Compound, Theory, Shortest adatom–H bond length at the saddle point of the hop with the lowest activation energy [Å], Vertical distance above the clean surface's outermost atom at the saddle of the minimum-barrier hop [Å], Bader charge at the transition state of the lowest-barrier hop [e], Magnitude of the adatom's Hirshfeld spin moment at the transition state of the lowest-barrier hop [μ_B]
isolated Na atom on Ru(0001) precovered with 1 ML of fcc-site H, r2SCAN+rVV10, 2.23, 1.74, 0.89, 0.00